rev-vdW-DF2 gives the dissociation of adsorbed CH<sub>3</sub>CC into adsorbed CH<sub>2</sub>CC and H on the Al/Rh-terminated RhAl(110) surface (remark: this method missed its lab check) an E<sub>TS</sub> − E<sub>IS</sub>, with the adsorbed reactant as initial state of 1.20 eV.